DFT results

Ba3SrCu2O4Se2 [I4mm, tetragonal] by DFT-PBEsol -> polycrystalline longitudinal sound velocity 4.363 km s⁻¹, S-wave velocity of the polycrystalline material 2.453 km s⁻¹, θD from the mean sound velocity 304.7 K
Hf3CN2 [Immm, orthorhombic] by DFT-PBEsol -> polycrystalline longitudinal sound velocity 6.187 km s⁻¹, S-wave velocity of the polycrystalline material 3.708 km s⁻¹, θD from the mean sound velocity 538.2 K
MoMn2Pt [P4/mmm] by DFT-PBEsol -> polycrystalline longitudinal sound velocity 5.954 km s⁻¹, S-wave velocity of the polycrystalline material 3.352 km s⁻¹, θD from the mean sound velocity 473.7 K
BeAg2I2Br2 [Fmm2, orthorhombic] by GFN1-xTB (tight binding) -> polycrystalline longitudinal sound velocity 2.205 km s⁻¹, S-wave velocity of the polycrystalline material 1.073 km s⁻¹, θD from the mean sound velocity 111.9 K
Mo3CP2 [R32, rhombohedral] by DFT-r2SCAN -> polycrystalline longitudinal sound velocity 7.686 km s⁻¹, S-wave velocity of the polycrystalline material 4.347 km s⁻¹, θD from the mean sound velocity 610.4 K
Cd4TeSe3 [P-43m] by DFT-PBEsol -> polycrystalline longitudinal sound velocity 3.479 km s⁻¹, S-wave velocity of the polycrystalline material 1.613 km s⁻¹, θD from the mean sound velocity 174.7 K
V3W5 [Im-3m] by PET-MAD-S 1.6 (machine-learned potential) -> polycrystalline longitudinal sound velocity 4.774 km s⁻¹, S-wave velocity of the polycrystalline material 2.510 km s⁻¹, θD from the mean sound velocity 339.0 K
CuAg3Si2Se6 [P1] by DFT-PBEsol -> polycrystalline longitudinal sound velocity 3.896 km s⁻¹, S-wave velocity of the polycrystalline material 1.789 km s⁻¹, θD from the mean sound velocity 211.2 K
Sc3TiGa2Co6 [Immm] by DFT-PBEsol -> polycrystalline longitudinal sound velocity 5.965 km s⁻¹, S-wave velocity of the polycrystalline material 3.113 km s⁻¹, θD from the mean sound velocity 441.3 K
Co3Ir3Ni2Si4 [I-42m, tetragonal] by DFT-PBEsol -> polycrystalline longitudinal sound velocity 5.436 km s⁻¹, S-wave velocity of the polycrystalline material 2.528 km s⁻¹, θD from the mean sound velocity 360.2 K
LiHfIrSi [F-43m] by PET-MAD-S 1.6+D3(BJ) (machine-learned potential) -> polycrystalline longitudinal sound velocity 4.725 km s⁻¹, S-wave velocity of the polycrystalline material 2.500 km s⁻¹, θD from the mean sound velocity 342.3 K
ScAuZnAl [F-43m] by PET-OMAD-S (machine-learned potential) -> polycrystalline longitudinal sound velocity 4.109 km s⁻¹, S-wave velocity of the polycrystalline material 1.837 km s⁻¹, θD from the mean sound velocity 242.1 K
Sr4Cd [Pm-3m, cubic] by PET-OMat-S (machine-learned potential) -> polycrystalline longitudinal sound velocity 2.724 km s⁻¹, S-wave velocity of the polycrystalline material 1.451 km s⁻¹, θD from the mean sound velocity 128.3 K
Pt9Al2Ga [P-3m1, trigonal] by DFT-PBEsol -> polycrystalline longitudinal sound velocity 4.675 km s⁻¹, S-wave velocity of the polycrystalline material 2.404 km s⁻¹, θD from the mean sound velocity 328.0 K
Sc3HfZr2P6 [C2/m, monoclinic] by DFT-PBEsol -> polycrystalline longitudinal sound velocity 6.562 km s⁻¹, S-wave velocity of the polycrystalline material 3.812 km s⁻¹, θD from the mean sound velocity 482.0 K
NbMo [Cmmm, orthorhombic] by DFT-PBEsol -> polycrystalline longitudinal sound velocity 5.968 km s⁻¹, S-wave velocity of the polycrystalline material 2.935 km s⁻¹, θD from the mean sound velocity 387.1 K [observed: Nb0.5Mo0.5 (alloy, bcc, Im-3m): Debye temperature = 380 K (calorimetric)]
WRuCo2 [I-4m2, tetragonal] by DFT-PBEsol -> polycrystalline longitudinal sound velocity 5.866 km s⁻¹, S-wave velocity of the polycrystalline material 3.116 km s⁻¹, θD from the mean sound velocity 449.1 K
Na3LiCl4 [Imm2] by DFT-PBEsol -> polycrystalline longitudinal sound velocity 4.007 km s⁻¹, S-wave velocity of the polycrystalline material 1.782 km s⁻¹, θD from the mean sound velocity 204.8 K
TiCu4Al [Cmmm, orthorhombic] by DFT-PBEsol -> polycrystalline longitudinal sound velocity 5.686 km s⁻¹, S-wave velocity of the polycrystalline material 2.864 km s⁻¹, θD from the mean sound velocity 411.9 K
rocksalt HfN [Fm-3m, cubic] by PET-OMAD-S (machine-learned potential) -> polycrystalline longitudinal sound velocity 5.822 km s⁻¹, S-wave velocity of the polycrystalline material 3.369 km s⁻¹, θD from the mean sound velocity 495.1 K [observed: Debye temperature = 421 K (B1, calorimetric, computed per mole of metal atoms, not per mole of all atoms, low-temperature specific heat)]
BeMg2ZnTe4 [P-42m, tetragonal] by DFT-HSE06 -> polycrystalline longitudinal sound velocity 3.989 km s⁻¹, S-wave velocity of the polycrystalline material 2.112 km s⁻¹, θD from the mean sound velocity 227.7 K
Y2InSi [Amm2, orthorhombic] by DFT-PBEsol -> polycrystalline longitudinal sound velocity 5.094 km s⁻¹, S-wave velocity of the polycrystalline material 2.982 km s⁻¹, θD from the mean sound velocity 340.3 K
Sc2IrGa [Fm-3m, cubic] by PET-OMAD-S (machine-learned potential) -> polycrystalline longitudinal sound velocity 4.714 km s⁻¹, S-wave velocity of the polycrystalline material 2.389 km s⁻¹, θD from the mean sound velocity 309.4 K
Ti4IrRh3Sb4 [P-43m] by DFT-PBEsol -> polycrystalline longitudinal sound velocity 5.297 km s⁻¹, S-wave velocity of the polycrystalline material 2.684 km s⁻¹, θD from the mean sound velocity 337.4 K